Calculated properties

Compound & System & Method & Remark & Oxygen-17 quadrupolar coupling C_Q [MHz] \\
\hline
amorphous 2:3:1 indium-gallium-zinc oxide & O atom (bonded to 1 In and 2 Ga; 2.95 Å from the defect) at interstitial H (charge -1; as a hydroxyl; nearest metals Ga at 2.3 Å, In at 2.8 Å, In at 2.8 Å, In at 2.9 Å and Ga at 2.9 Å) & HSE06 on r2SCAN geometries & such values missed their lab check; a learned potential made the glass; metals trap two of the electrons, and in HSE06 such forms are almost never as stable as charge +1; includes a lasting rearrangement of the glass & 5.36 \\
low-density amorphous structure of InGaZnO4 at 5.53 grams per cubic centimetre & O atom (bonded to 1 In, 1 Ga and 2 Zn; 3.92 Å from the defect) at an O vacancy with one H 4.3 Å away (charge +1; as H on metal; the missing O was bonded to 3 Ga and 1 Zn; the metals nearest to the vacant site are Ga at 2.1 Å, Zn at 2.2 Å, Ga at 2.4 Å, Ga at 2.5 Å and Ga at 3.1 Å) & LAK on r2SCAN geometries & such values missed their lab check; a learned potential made the glass; the structure isn't a minimum in HSE06 & -1.82 \\